First-principles data

formula, symmetry, functional, theoretical band gap Eg [eV]
LaRaTlF₆, I4mm, HSE06, 5.37
PdTl₂S₂, Pbam, r2SCAN+rVV10, 0.06